OH-covered a-SiO2 with 4.1 OH nm⁻², reaction O-H* + Si(OEt)4 → O-Si(OEt)3* + EtOH (first ligand exchange), 1.45 nm² cell
functional: r2SCAN+rVV10
remark: one patch of a glass that a learned potential made
q_B(reacting H, TS): 0.64 e
q_B(reacting Si, TS): 3.32 e

amorphous HfO2 film surface with an areal OH density of 6.7/nm², reaction O-H* + Hf(MeCp)2Me(OMe) → O-Hf(MeCp)2Me* + MeOH (Hf(MeCp)2Me(OMe) = methoxo(methyl)bis(methylcyclopentadienyl)hafnium) at a full inhibitor layer of butanethiol (bound by BuSH + OH* → C4H9S* + H2O; 3.3 per nm²), 1.19 nm² cell
functional: r2SCAN+rVV10
remark: a surface atom is drawn up, over an unknown barrier; an unconfirmed saddle; one patch of a glass that a learned potential made
QTAIM charge of the reacting H atom at the transition state: 0.63 e
QTAIM charge of the reacting Hf atom at the transition state: 2.28 e

β-Si3N4(0001) with mixed NH2 (6.0 per nm²) and NH (6.0 per nm²) termination, reaction N-H* + WF6 → N-WF5* + HF (first ligand exchange), 1.50 nm² cell
functional: r2SCAN+rVV10
remark: other bonds change too
q_B(reacting H, TS): 0.54 e
q_B(reacting W, TS): 3.33 e
q_B(reacting F, TS): -0.78 e